Simulation summary

| compound | system | functional | remark | result |
|---|---|---|---|---|
| amorphous SiO₂ surface with an OH density of 4.1 nm⁻² | reaction [C6H6O3P]* + Ru(tmm)(CO)3 → [C6H6O3P]Ru(tmm)(CO)2* + CO (Ru(tmm)(CO)3 = tricarbonyl(trimethylenemethane)ruthenium) at a full inhibitor layer of phenylphosphonic acid (bound by PhPO3H2 + OH* → PC6H6O3* + H2O; 3.4 per nm²), less one molecule per cell,, surface cell area 1.45 nm², p = 10 Pa | transition-state theory on optB88-vdW//r2SCAN+rVV10 | not checked against measurements; one patch of a glass that a learned potential made; the slab has a lower form; with estimated vibrations | base-10 logarithm of the product desorption rate constant in s⁻¹ at 250 °C 12.6 |
| O-Mo(C₆H₆)(C₆H₆·H)*-decorated amorphous Ta₂O₅ (4.7 OH per nm²), made by O-H* + Mo(C₆H₆)₂ → O-Mo(C₆H₆)(C₆H₆·H)* | reaction Mo(C6H6)(C6H6·H)* + H2 → Mo(C6H6·H)(H2)* + C6H6 (with the co-reactant's H-H bond parted), surface cell area 1.27 nm² | HSE06-D3(BJ)//r2SCAN+rVV10 | not checked against measurements; one patch of a glass that a learned potential made; the slab has a lower form | ΔE, separated reactants → separated products 1.18 eV |